Task: estimate the AM05 result for Mo3HfCN3 (space group P4mm).
Answer: N(E) within ~0.2 eV of E_F 0.601 states/eV per atom

Task: estimate the r2SCAN+rVV10 result for Ca2SiGe3O10 (space group P-1).
Answer: mean atomic volume 11 Å³ per atom

Q: What does r2SCAN+SOC give for KLiAgVTe4 (space group I-4)?
A: The calculated band-gap energy is 0.0 eV.

Task: estimate the r2SCAN result for SnBa3S4 (space group Pmm2) (at 8 GPa) (remark: without LO-TO splitting).
Answer: highest phonon wavenumber at q = 0 (without LO–TO splitting) 293 1/cm

Q: What does PET-OMat-S (machine-learned potential) give for Sn6AuNi5 (space group R-3)?
A: The Hill shear modulus is 34.65 GPa, the Young's modulus (Voigt–Reuss–Hill average) is 93.75 GPa, the highest phonon frequency at q = 0 for the cell used in the calculation is 244.9 1/cm, the ΔE_mix vs. P63/mmc AuSn and P63/mmc NiSn is 10.25 meV/atom, the isotropic Poisson ratio (VRH) is 0.353 and the longitudinal sound velocity v_l (polycrystalline) is 4.105 km/s.

Q: What does r2SCAN give for InAl2Ca2 (space group Immm)?
A: The dimensionless electron–phonon coupling λ_el-ph is 0.613 and the electron mean free path at 300 K is 5.647 nm.

Q: What does r2SCAN+D3(BJ) give for Ru7Ti (space group Fmm2)?
A: The N(E) within ~0.2 eV of E_F is 0.865 states/eV per atom.

Q: What does r2SCAN give for ZnAg2GeTe4 (space group I-4)?
A: The lowest zone-center optical phonon frequency (negative if imaginary) is 27.66 1/cm.

Q: What does r2SCAN give for Fr2AgAsCl6 (space group Fm-3m)?
A: The lattice constant a is 10.51 Å, the mass density is 4.821 g/cm3, the ⟨d_NN⟩ is 2.782 Å, the minimum distance from Ag to its nearest neighbors is 2.731 Å and the longest center-to-vertex distance in the Ag coordination polyhedron is 2.731 Å.

Task: estimate the SevenNet-0 (machine-learned potential) result for Ga3P2Sb (space group Cm).
Answer: mean atomic volume 23 Å³ per atom

Task: estimate the HSE06 result for Zn3Se2O (space group Cmc21).
Answer: average electron effective mass 0.15 m_e

Task: estimate the HSE12s result for NbTaP2 (space group Pmm2).
Answer: lowest zone-center optical phonon frequency (negative if imaginary) 85.52 1/cm

Q: What does PBEsol give for stannite-type copper zinc tin selenide (-2% biaxial strain in the (110) plane)?
A: The strain-induced change in total energy is 6.361 meV/atom and the mean in-plane stress σ_∥ (positive = tensile) is -2.283 GPa.

Task: estimate the PBEsol result for SiCN2 (space group Pmn21) (+3% biaxial strain in the (001) plane).
Answer: lowest zone-center optical phonon frequency (negative if imaginary) 99.96 1/cm, direction-averaged optical dielectric constant 5.717 and n_avg (long-wavelength limit, mean over directions) 2.391

Task: estimate the HSE06 result for SnAgPdHf (space group F-43m) (on the lattice of HfPdAgAl).
Answer: lowest zone-center optical phonon frequency (negative if imaginary) 122.6 1/cm

Q: What does r2SCAN give for In2CdNi9 (space group P-3m1)?
A: The net spin moment is 0.3 Bohr magnetons per atom.